Within HSE06, In4Al2NSb5 (space group Pm) is found to have an electronic density of states near the Fermi level (within about 0.4 eV) of 0.102 states/eV per atom. V2Ru2CoPt3 (space group Fmmm) was studied in PBEsol, where its electronic density of states near the Fermi level (within about 0.4 eV) equals 0.937 states/eV per atom, its GH equals 177.4 GPa, its Young's modulus E in the Hill approximation equals 443.6 GPa, its frequency of the highest optical mode at Γ in the computed cell equals 260.6 1/cm, its ν (Hill average) equals 0.250 and its longitudinal acoustic velocity (polycrystalline average) equals 6.007 km s⁻¹. Within AM05, orthorhombic CaCrOTe (space group #31) is found to have an electronic density of states near the Fermi level (within about 0.4 eV) of 0.473 states/eV per atom, a spin polarization around the Fermi energy of -14.28 % and a maximum site-projected spin moment of 2.717 μ_B. Within WC, BaNiGe (space group Pnma) is found to have an electronic density of states near the Fermi level (within about 0.4 eV) of 0.591 states/eV per atom. orthorhombic HfPtNiZn (space group #44) was studied in SG4, where its electronic density of states near the Fermi level (within about 0.4 eV) equals 0.586 states/eV per atom. Within r²SCAN, orthorhombic SrCd₂GeSi (space group #42) is found to have an electronic density of states near the Fermi level (within about 0.4 eV) of 0.280 states/eV per atom and a frequency of the highest optical mode at Γ in the computed cell of 330.0 1/cm. Within optB88-vdW, zinc-blende gallium bismuthide is found to have an electronic density of states near the Fermi level (within about 0.4 eV) of 0.150 states/eV per atom. tetragonal RuAl₅ (space group #140) (with the lattice vectors of CoAl₅) was studied in HSE06, where its electronic density of states near the Fermi level (within about 0.4 eV) equals 0.334 states/eV per atom. Within PBEsol, monoclinic Ba₂LaLuPd₄P₄ (space group #12) is found to have an electronic density of states near the Fermi level (within about 0.4 eV) of 0.323 states/eV per atom, a GH of 37.98 GPa, a Young's modulus E in the Hill approximation of 100.4 GPa, a frequency of the highest optical mode at Γ in the computed cell of 332.5 1/cm, a mixing enthalpy with respect to P-3m1 BaLaPd₂P₂ and P-3m1 BaLuPd₂P₂ of 13.22 meV per atom and a ν (Hill average) of 0.322. tetragonal RuRh₂In₃ (space group #123) was studied in PBEsol, where its electronic density of states near the Fermi level (within about 0.4 eV) equals 0.451 states/eV per atom and its frequency of the highest optical mode at Γ in the computed cell equals 220.5 1/cm. Within r²SCAN, monoclinic MgPt₂Co (space group #12) is found to have an electronic density of states near the Fermi level (within about 0.4 eV) of 0.575 states/eV per atom, a spin polarization around the Fermi energy of -46.45 %, a frequency of the highest optical mode at Γ in the computed cell of 357.1 1/cm and a maximum site-projected spin moment of 2.134 μ_B. Within TASK, orthorhombic HfW₂TiO₈ (space group #44) (with the lattice vectors of HfZr₂TiO₈) is found to have an electronic density of states near the Fermi level (within about 0.4 eV) of 0.261 states/eV per atom, a spin polarization around the Fermi energy of 28.32 % and a maximum site-projected spin moment of 1.365 μ_B. tetragonal Ti₆Mo₃WAl₂ (space group #107) was studied in r²SCAN, where its electronic density of states near the Fermi level (within about 0.4 eV) equals 0.949 states/eV per atom, its frequency of the highest optical mode at Γ in the computed cell equals 331.5 1/cm and its mixing enthalpy with respect to P4/mmm Ti₃Mo₂Al and P4/mmm Ti₃W₂Al equals 0.282 meV per atom. tetragonal tetrapalladium sulfide (space group #114) was studied in r²SCAN, where its electronic density of states near the Fermi level (within about 0.4 eV) equals 0.570 states/eV per atom. monoclinic LuPd₂Au (space group #12) was studied in PBEsol, where its electronic density of states near the Fermi level (within about 0.4 eV) equals 0.210 states/eV per atom and its frequency of the highest optical mode at Γ in the computed cell equals 174.2 1/cm. orthorhombic Ti₆NbMo₂Ni₃ (space group #65) was studied in r²SCAN+rVV10, where its electronic density of states near the Fermi level (within about 0.4 eV) equals 0.961 states/eV per atom and its mixing enthalpy with respect to P4/mmm Ti₂NbNi and P4/mmm Ti₂MoNi equals 11.25 meV per atom. LuPd (space group P21/m) was studied in optB86b-vdW, where its electronic density of states near the Fermi level (within about 0.4 eV) equals 0.585 states/eV per atom. trigonal Rh₂CuAl₉ (space group #164) was studied in r²SCAN-L, where its electronic density of states near the Fermi level (within about 0.4 eV) equals 0.430 states/eV per atom. monoclinic Nb₆Pt₃Cu₂Ni (space group #12) was studied in r²SCAN, where its electronic density of states near the Fermi level (within about 0.4 eV) equals 0.656 states/eV per atom, its frequency of the highest optical mode at Γ in the computed cell equals 262.5 1/cm and its mixing enthalpy with respect to P4/mmm Nb₂PtNi and P4/mmm Nb₂PtCu equals -1.941 meV per atom. orthorhombic LaNdIn₂O₂ (space group #74) was studied in r²SCAN, where its electronic density of states near the Fermi level (within about 0.4 eV) equals 0.662 states/eV per atom, its spin polarization around the Fermi energy equals 41.02 %, its maximum site-projected spin moment equals 2.971 μ_B and its mixing enthalpy with respect to P4/nmm LaInO and P4/nmm NdInO equals -77.62 meV per atom. hexagonal molybdenum phosphide (space group #187) was studied in HSE06, where its electronic density of states near the Fermi level (within about 0.4 eV) equals 0.313 states/eV per atom. Within r²SCAN, orthorhombic Ba₂Y₂AsP (space group #74) is found to have an electronic density of states near the Fermi level (within about 0.4 eV) of 0.835 states/eV per atom. Within r²SCAN, Ba2SrAu3O6 (space group C2/m) is found to have an electronic density of states near the Fermi level (within about 0.4 eV) of 1.117 states/eV per atom, a frequency of the highest optical mode at Γ in the computed cell of 674.1 1/cm and a mixing enthalpy with respect to R-3m BaAuO₂ and R-3m SrAuO₂ of 1.661 meV per atom. tetragonal Mn₄Fe₂AlPb (space group #139) was studied in LDA (remark: doubtful: it relaxed to a cell whose proportions differ from the given one's by over 8%), where its electronic density of states near the Fermi level (within about 0.4 eV) equals 1.152 states/eV per atom, its spin polarization around the Fermi energy equals 19.19 %, its maximum site-projected spin moment equals 1.788 μ_B and its mixing enthalpy with respect to P4/mmm Mn₂FePb and P4/mmm Mn₂FeAl equals 65.69 meV per atom.